| Crystal | Symmetry | Theory | Remark | Electrical conductivity per relaxation time σ/τ of the undoped material in its most conductive direction at room temperature [×10¹⁸ per Ω m s] | Electrical conductivity per relaxation time σ/τ of the undoped material in its most conductive direction at 600 K [×10¹⁸ per Ω m s] | Electrical conductivity per relaxation time σ/τ of the undoped material in its most conductive direction at 900 K [×10¹⁸ per Ω m s] | Second-largest eigenvalue of the σ/τ tensor at zero doping and 300 K [×10¹⁸ per Ω m s] | Second-largest eigenvalue of the σ/τ tensor at zero doping and 600 K [×10¹⁸ per Ω m s] | Second-largest eigenvalue of the σ/τ tensor at zero doping and 900 K [×10¹⁸ per Ω m s] |
|---|---|---|---|---|---|---|---|---|---|
| NbS$_3$-I | #2 | r²SCAN + spin-orbit coupling | The undoped crystal's own electrons and holes change the coefficient by 10 μV/K or more up to 10¹⁹ per cm³ at 600 K and up to 10²⁰ at 900 K, and the second set's often at heavier doping and lower temperature too. Those values, of which some even have their sign reversed, hang on the gap, and on giving electrons and holes the same relaxation time. r2SCAN usually makes a gap too narrow. HSE06 gives these bands a gap of 1.09 eV | 0.0010 | 0.26 | 2.1 | 0.00067 | 0.15 | 1.1 |